DFT results

At the HSE06 level, Se substituting for O in corundum (Al2O3) (charge +4, Se relaxed off the site, like an interstitial beside a vacancy) shows a Se–Al distance for the 3rd nearest Al atom among the neighbors of Se and of its initial site of 2.91 Å, a Se–Al bond-stretching force constant (3rd closest Al atom among the neighbours of Se and of its original site) of 1.6 eV/Å², a 4th shortest Se···Al contact distance among Al atoms adjacent to Se or to its initial position of 3.12 Å and a k_stretch(Se–Al) for the 4th closest Al to Se among those adjacent to it or to its initial site of 0.4 eV/Å².